clean InN(0001)-2×2 with In adatoms, neutral Zn atom on In's site, 1.30 nm² cell; r2SCAN+rVV10 (remark: this method missed its lab check; includes a rearrangement of the surface; the polar slab has an unscreened field; the reference's carrier lies at the surface, so it depends on that one's depth); segregation energy to an adatom-bearing site of the outermost atomic layer from the fifth (negative values favor segregation) -0.83 eV